Computed values

Q: What does B3LYP-D4/C-PCM give for the fifth transition state in the aqueous cleavage of the Si-N bond of Si(NH2)3-NHBH2 (a cluster model of SiBN) by water (helped by H3PO4) (3 further explicit waters, etchant at 1 mol/L, associative path; at this point: H transfer)?
A: The Si-N distance (bond to the leaving group) is 1.941 Å and the magnitude of the imaginary frequency is 636 cm-1.

Task: estimate the B3LYP-D4/C-PCM result for the first intermediate in the aqueous cleavage of the Si-N bond of Si(NH2)(OH)2-NH2 (a cluster model of silicon nitride) by HO2⁻ (keeping its O-O bond) (3 further explicit waters, etchant at 1 mol/L, associative path; at this point: adduct).
Answer: Si-N distance (bond to the leaving group) 1.762 Å

Task: estimate the B3LYP-D4/C-PCM result for the first intermediate in the aqueous cleavage of the Si-N bond of Si(OH)3-NHSi(NH2)3 (a cluster model of silicon nitride) by F⁻ (3 further explicit waters, etchant at 1 mol/L, associative path; at this point: adduct).
Answer: Si-N distance (bond to the leaving group) 1.747 Å, Si-F distance (new bond) 1.858 Å and angle between the new bond and the bond to the leaving group 86 degrees

Task: estimate the B3LYP-D4/C-PCM result for the first intermediate in the wet etching of silicon nitride by HF2⁻(aq), modeled as Si-N bond breaking in the SiF3-NHSi(NH2)3 cluster (3 further explicit waters, etchant at 1 mol/L, associative path; at this point: adduct).
Answer: Si-N distance (bond to the leaving group) 1.722 Å

Task: estimate the B3LYP-D4/C-PCM result for the first transition state for Si-N bond cleavage in the silicon nitride cluster model Si(NH2)2(OH)-NHSiH3 by H3PO4 in water (2 further explicit waters, etchant at 1 mol/L, associative path; at this point: Si-O forms and H transfer).
Answer: Si-N distance (bond to the leaving group) 1.693 Å, magnitude of the imaginary frequency 90 cm-1, Si-O distance (forming bond) 2.452 Å and angle between the forming bond and the bond to the leaving group 77 degrees

Q: What does B3LYP-D4/C-PCM give for the silicon nitride cluster model SiF3-NHSiH3 in the second intermediate state of its Si–N bond-breaking reaction with H3PO4 in water (6 further explicit waters, etchant at 1 mol/L, associative path; at this point: adduct)?
A: The Si-N distance (bond to the leaving group) is 1.935 Å, the Si-O distance (new bond) is 1.643 Å and the angle between the new bond and the bond to the leaving group is 94 degrees.

Q: What does B3LYP-D4/C-PCM give for the third saddle point on the path by which H3PO4 cleaves the Si–N bond of the silicon nitride model compound Si(NHSiH3)(NH2)2-NH2 in water (3 further explicit waters, etchant at 1 mol/L, associative path; at this point: H transfer)?
A: The Si-N distance (bond to the leaving group) is 1.799 Å and the magnitude of the imaginary frequency is 933 cm-1.

Q: What does B3LYP-D4/C-PCM give for the sixth transition state in the aqueous cleavage of the Si-N bond of Si(NH2)2(OH)-NHSiH3 (a cluster model of silicon nitride) by HF (2 further explicit waters, etchant at 1 mol/L, associative path; at this point: H transfer)?
A: The Si-N distance (bond to the leaving group) is 1.988 Å and the magnitude of the imaginary frequency is 987 cm-1.

Q: What does B3LYP-D4/C-PCM give for the second transition state in the aqueous cleavage of the Si-N bond of Si(SiH3)(NH2)2-NHSiH3 (a cluster model of silicon-rich nitride) by HF with H3O⁺ (3 further explicit waters, etchant at 1 mol/L, its parts already together, associative path; at this point: 2 H transfers)?
A: The Si-N distance (bond to the leaving group) is 1.717 Å and the magnitude of the imaginary frequency is 637 cm-1.

Q: What does ωB97X-D3(BJ) give for the transition state of the gas-phase ligand exchange Sc(Me-amd)Cp2 + Si2H6 → ScHCp2 + CH3NC(CH3)N(CH3)SiH2SiH3 (singlet path, step 2 of 2; Me-amd: N,N'-dimethylacetamidinate)?
A: The Si-N distance (bond that the reaction forms) is 1.95 Å and the Si-N Mayer bond order (bond that the reaction forms) is 0.64.

Task: estimate the B3LYP-D4/C-PCM result for the fourth transition state in the aqueous cleavage of the Si-N bond of SiF2-NH in the ring SiF2NH(SiH2NH)3 (a cluster model of silicon nitride) by HF (3 further explicit waters, etchant at 1 mol/L, associative path; at this point: 3 H transfers).
Answer: Si-N distance (bond to the leaving group) 1.842 Å and magnitude of the imaginary frequency 732 cm-1

Q: What does B3LYP-D4/C-PCM give for the first transition state in the aqueous cleavage of the Si-N bond of Si(NHSiH3)3-NH2 (a cluster model of silicon nitride) by NH3 (3 further explicit waters, etchant at 1 mol/L, associative path; at this point: Si-O forms and H transfer)?
A: The Si-N distance (bond to the leaving group) is 1.765 Å, the magnitude of the imaginary frequency is 836 cm-1, the Si-O distance (forming bond) is 2.117 Å and the angle between the forming bond and the bond to the leaving group is 85 degrees.